DFT results

SiO₂(101) (α-cristobalite, single SiOH: 4.9 nm⁻²), Co atom (in CoHS; bonded to S, and to 2 O of the surface) of the adsorbed product of the step O-Co(C5H5)* + H2S → O-Co(SH)* + CpH (earlier: CoCp2 binds at O-H and loses Cp as CpH), adsorption density 0.61 nm⁻²
functional: r2SCAN+rVV10
remark: the product may have lower forms
bond length Co-S: 2.19 Å
shortest bond length Co-O (to the surface): 1.83 Å
longest bond length Co-O (to the surface): 2.08 Å
height above the adsorbate-free surface's top heavy atom: 0.5 Å